DFT results

Task: estimate the r2SCAN+U result for triclinic FePdF6 [P-1].
Answer: theoretical electronic band gap 0.45 eV

Q: What does GGA-PBE give for ThCo [Cmcm]?
A: The theoretical electronic band gap is 0.00 eV.

Q: What does HSE06 hybrid DFT give for tetragonal KCuZnS2 [I-4m2]?
A: The theoretical electronic band gap is 2.49 eV.

Task: estimate the HSE06 hybrid DFT result for RbTlAc2Te4 [R-3m].
Answer: theoretical electronic band gap 2.13 eV

Task: estimate the r2SCAN meta-GGA result for orthorhombic VSb (vanadium antimonide) [Cmcm].
Answer: theoretical electronic band gap 0.00 eV

Task: estimate the HSE06 hybrid DFT result for tetragonal RbMgAs [P4/nmm].
Answer: theoretical electronic band gap 1.87 eV

Task: estimate the HSE06 hybrid DFT result for CsSr2ReO6 [Pc].
Answer: theoretical electronic band gap 3.45 eV

Q: What does HSE06 hybrid DFT give for monoclinic WSeBr3 [C2/m]?
A: The theoretical electronic band gap is 1.78 eV.

Task: estimate the r2SCAN+rVV10 result for orthorhombic SrCa(SO4)2 [Amm2].
Answer: theoretical electronic band gap 6.67 eV

Task: estimate the HSE06 hybrid DFT result for CsSc(SH)4 [C2/m].
Answer: theoretical electronic band gap 2.80 eV

Task: estimate the r2SCAN meta-GGA result for Na2Lu5Au3O10 [R-3m].
Answer: theoretical electronic band gap 2.77 eV

Task: estimate the r2SCAN+rVV10 result for cubic FrCs3Cl4 [Pm-3m].
Answer: theoretical electronic band gap 5.13 eV